DFT results

## m-HfO2, interstitial Cu, M_tot = 1 μ_B at q = 0, M_tot = 0 μ_B at q = -1
DFT (r2SCAN) results
remark: one charge is never the lowest (negative U); such barriers missed their lab check, and real ones can be far lower
classical barrier for electron capture at charge state 0 (configuration-coordinate diagram): 0.01 eV
Marcus barrier for electron capture in charge state 0: 0.01 eV